| Crystal | System | Functional | Remark | Harmonic frequency [cm-1] | Harmonic frequency ω of the deuterated analog (D for H) [cm-1] |
|---|---|---|---|---|---|
| α-cristobalite SiO2(101) with 4.9 single silanols per nm² | band of the skeletal bend at N bonded to two C and Si (mixed with the rock of CH3 bonded to C; one mode per cell) at the reacting site after the step O-SiMe3* + SiH2(NEt2)2 → O-SiH2(NEt2)* + SiMe3(NEt2) (earlier: SiMe3(NMe2) binds at O-H and loses NMe2 as HNMe2), 1.6 nm² cell | r2SCAN+rVV10 | such values missed their lab check in r2SCAN+rVV10; the product may have lower forms; less sure, as it couples to atoms that were held | 500 | 432 |